{"formula": "ordered Cs₀.₅Rb₀.₅CdBr₃", "sg": "Fm3̄m", "xc": "r²SCAN", "mean electron effective mass [m_e]": 0.19}
{"formula": "SnHfO₃", "sg": "R3̄", "case": "sheet, 1 layer", "xc": "LDA", "remark": "doubtful", "mean electron effective mass [m_e]": 2.72}
{"formula": "Sb6STe8", "sg": "C2/m", "case": "sheet, 2 layers", "xc": "PBE+D3(BJ)", "mean electron effective mass [m_e]": 0.10}
{"formula": "Ag₂CS₃", "sg": "Cmc2₁", "xc": "PBE", "remark": "doubtful: the gap is so narrow that the bands may be inverted", "mean electron effective mass [m_e]": 0.73}
{"formula": "ordered Al₀.₇₅Ga₀.₂₅As₀.₇₅Sb₀.₂₅", "sg": "Pm", "xc": "LDA", "remark": "doubtful", "mean electron effective mass [m_e]": 0.16}
{"formula": "Sr₂OsH₆", "sg": "Fm3̄m", "xc": "PW91", "mean electron effective mass [m_e]": 0.76}
{"formula": "ordered AlSe₀.₅S₀.₅", "sg": "P6₃mc", "case": "sheet, 1 layer", "xc": "PBE+D3(BJ)", "remark": "doubtful", "mean electron effective mass [m_e]": 0.55}
{"formula": "ordered SnTe₀.₂₅S₀.₇₅Se", "sg": "P3m1", "xc": "r²SCAN", "mean electron effective mass [m_e]": 0.39}
{"formula": "GeBiSbTe₄", "sg": "R3m", "xc": "r²SCAN+rVV10", "mean electron effective mass [m_e]": 0.11}
{"formula": "ordered In₁.₅Ga₁.₅BN₄", "sg": "Cm", "xc": "r²SCAN+rVV10", "mean electron effective mass [m_e]": 0.15}
{"formula": "ordered BeZn₂S₁.₅Se₁.₅", "sg": "Cm", "xc": "PBEsol", "mean electron effective mass [m_e]": 0.18}
{"formula": "CdTiCl₆", "sg": "C2", "xc": "PBE+D3(BJ)", "remark": "doubtful", "mean electron effective mass [m_e]": 2.46}
{"formula": "CsRbTeSe4", "sg": "Cm", "xc": "PBE+D3(BJ)+SOC", "mean electron effective mass [m_e]": 0.42}
{"formula": "BaSeS", "sg": "Cc", "xc": "PBE", "mean electron effective mass [m_e]": 0.32}
{"formula": "Li8Se3S", "sg": "Pm-3m", "xc": "PBE", "mean electron effective mass [m_e]": 0.38}
{"formula": "Ba2TiZrO6", "sg": "P4/mmm", "xc": "mBJ", "remark": "doubtful", "mean electron effective mass [m_e]": 0.98}